Computed values

Formula & Symmetry & System & Functional & Largest moment of an atom by PBEsol+U+V [μB] \\
\hline
LiNi2O4 & R-3m & element: Ni & PBEsol+U+V (U and V by linear response) & 1.66 \\
Cl2 Cu1 O2 Sr2 & I4/mmm, #139 & element: Cu & PBEsol+U+V (U and V by linear response) & 0.65 \\
Ca1 F6 Fe1 Mg1 & P312, #149 & - & PBEsol+U+V (U and V by linear response) & 3.40 \\
Al1 Fe1 O8 Sb2 & P2/m, #10 & element: Fe & PBEsol+U+V (U and V by linear response) & 3.95 \\
F6 K1 V2 & P4/mmm, #123 & element: V & PBEsol+U+V (U and V by linear response) & 2.12 \\
Co1 Na1 O6 Si1 V1 & C2, #5 & element: Co & PBEsol+U+V (U and V by linear response) & 2.62 \\
Fe1 O4 Os1 & I4$_1$md, #109 & element: Fe & PBEsol+U+V (U and V by linear response) & 3.86 \\
Co1 Cs3 F6 & I4/m, #87 & element: Co & PBEsol+U+V (U and V by linear response) & 3.04 \\
Mn1 O3 Rb2 & C2/c, #15 & element: Mn & PBEsol+U+V (U and V by linear response) & 2.80 \\
beta-MnO$_2$ & P4$_2$/mnm, #136 & element: Mn & PBEsol+U+V (U and V by linear response) & 2.65 \\
Cl5 Mn4 N1 & C2/m, #12 & element: Mn & PBEsol+U+V (U and V by linear response) & 4.13 \\
YCoO3 & Pnma & element: Co & PBEsol+U+V (U and V by linear response) & 0.00 \\
Fe3 O6 Ti1 & P1, #1 & element: Fe & PBEsol+U+V (U and V by linear response) & 3.88 \\
FeS2O6F2 & C2 & - & PBEsol+U+V (U and V by linear response) & 3.50 \\
Cr1 O2 Sr1 & P4/mmm, #123 & element: Cr & PBEsol+U+V (U and V by linear response) & 2.95 \\
Mn3 O4 & R$\bar{3}$m, #166 & element: Mn & PBEsol+U+V (U and V by linear response) & 4.24 \\
γ-Fe$_2$SiO$_4$ & Fd$\bar{3}$m, #227 & element: Fe & PBEsol+U+V (U and V by linear response) & 3.47 \\
Cu1 F6 Ni1 Rb2 & C2, #5 & element: Cu & PBEsol+U+V (U and V by linear response) & 1.72 \\
Bi1 Cl1 Fe1 O3 Tl1 & P4/nmm, #129 & element: Fe & PBEsol+U+V (U and V by linear response) & 3.58 \\
Be2 Cr1 F6 & I4/m, #87 & element: Cr & PBEsol+U+V (U and V by linear response) & 2.99 \\
Li1 Mn1 O4 P1 & Cmcm, #63 & element: Mn & PBEsol+U+V (U and V by linear response) & 4.24 \\
α-FeF$_3$ & - & element: Fe & PBEsol+U+V (U and V by linear response) & 3.98 \\
F1 O3 V2 & Pc, #7 & element: V & PBEsol+U+V (U and V by linear response) & 1.49 \\
Ag5 Fe3 O10 Zn2 & C2/m, #12 & element: Fe & PBEsol+U+V (U and V by linear response) & 3.91 \\
Ge1 Mn1 N2 & I$\bar{4}$2d, #122 & element: Mn & PBEsol+U+V (U and V by linear response) & 4.02 \\
Ac3 Fe4 La1 O12 & Pm, #6 & element: Fe & PBEsol+U+V (U and V by linear response) & 3.87 \\
Cr(OH)2 & C2/m & element: Cr & PBEsol+U+V (U and V by linear response) & 3.12 \\
Al1 Co1 F6 Li1 & P312, #149 & - & PBEsol+U+V (U and V by linear response) & 2.66 \\
Ag3F8 & P-1 & element: Ag & PBEsol+U+V (U and V by linear response) & 0.57 \\
As2 Cr1 O7 & P1, #1 & element: Cr & PBEsol+U+V (U and V by linear response) & 1.77 \\
Ni2O3 & R-3 & element: Ni & PBEsol+U+V (U and V by linear response) & 1.60 \\
CuFeF6 & R-3 & element: Cu & PBEsol+U+V (U and V by linear response) & 3.94 \\